First-principles data

We ran PBEsol on an As$_\text{Se}$ center in GeSb$_2$Se$_2$Te$_2$ (space group R$\bar{3}$m, rhombohedral) (site fraction 1/8) and found that its substitution energy is 0.6 eV.